Calculated properties

PBEsol run on (112̄0) BaMg₂Ag₄Zn surface [R3̄m, No. 166], 9.2 Å thin film finished: WF = 3.49 eV
PBEsol run on (010) Ti₆CoCu₅ surface [Cmm2, No. 35], 6.5 Å thin film finished: WF = 4.26 eV
r2SCAN+SOC run on (100) LaCuIrGe₂ surface [I4̄m2, No. 119], 4.2 Å thin film finished: WF = 3.82 eV
HSE06 run on Hf6CN2 [P-31m], (11-20) surface, 11.1 Å film finished: WF = 3.22 eV
HISS run on Fe2CoPt [I-4m2], (100) surface, 3.6 Å film (remark: doubtful) finished: WF = 4.02 eV
r2SCAN+rVV10+SOC run on (010) Ti₃Ru surface [Cmcm, No. 63], 17.7 Å thin film finished: WF = 4.24 eV
r2SCAN run on (101̄0) Hf₄CN₃ surface [P3̄m1, No. 164], 10.9 Å thin film finished: WF = 3.54 eV
r2SCAN run on Pd4AuIn [C2/m], (010) surface, 5.9 Å film finished: WF = 4.79 eV
HSE06 run on (101) Ni₄CuAl₅ surface [P4/mmm, No. 123], 8.5 Å thin film finished: WF = 4.40 eV
LDA run on Fe2Co3, (0001) film, about 10 Å thick ({111} on the underlying cubic axes), with Ni for the outermost Fe finished: WF = 5.32 eV
LDA run on Ti2Ag [I4/mmm], (101) surface, 5.6 Å film finished: WF = 3.31 eV
PBEsol run on (112̄0) Au₂AgZn surface [R3̄m, No. 166], 13.1 Å thin film finished: WF = 4.59 eV
PBEsol run on RuCo₂PtAl₄, (112̄0)-oriented film, ~8 Å thick ({110} of the parent cubic lattice), outermost Al replaced by Ge finished: WF = 4.86 eV
r2SCAN+SOC run on (001) CuPSe surface [Pnma, No. 62], 10.7 Å thin film finished: WF = 5.20 eV
PBEsol run on (110) TiNb₂Mo₃ surface [Amm2, No. 38], 7.8 Å thin film finished: WF = 3.88 eV
r2SCAN+D3(BJ)+SOC run on (001) ZrTa₈Nb₂ surface [C2/m, No. 12], 14.3 Å thin film finished: WF = 3.79 eV